DFT results

transition state of the gas-phase silylation Ta((CH3)3CN)(N(CH3)2)3 + SiH2Cl2 → Ta((CH3)3CN)(N(CH3)2)2(SiHCl2) + HN(CH3)2, singlet path
functional: ωB97X-D3(BJ)
r(Ta–N) for the bond being broken: 2.13 Å
Mayer bond order of the breaking Ta–N bond: 0.66
r(H–Si) for the bond being broken: 1.91 Å
Mayer bond order of the breaking H–Si bond: 0.70
r_Ta–Si (forming bond): 3.99 Å
Mayer bond order of the forming Ta-Si bond: 0.03

fourth transition state in the aqueous cleavage of the Ta-N bond of TaO(OH)2-NHTaO(OH)2 (a cluster model of the oxidised surface of a nitride of Ta) by HO2⁻ (keeping its O-O bond), 3 further explicit waters, etchant at 1 mol/L, a path on which the metal first binds the new group; at this point: Ta-N breaks
functional: B3LYP-D4/C-PCM
Ta–N_LG distance (LG: leaving group): 3.202 Å
imaginary-mode frequency ν_i (magnitude): 66 1/cm

gas-phase protolysis TaH3Cp2 + N2H4 → TaH2(NH2NH)Cp2 + H2
functional: ωB97X-D3(BJ)
Ta-N bond length in the first product (bond formed by the reaction): 2.06 Å
Ta-N Mayer BO (bond formed, product 1): 1.19
Hirshfeld partial charge on the Ta atom of the first product: 0.39 e
bond length d_H-H (new bond in product 2): 0.76 Å
Mayer bond order of the new H-H bond in the second product: 1.00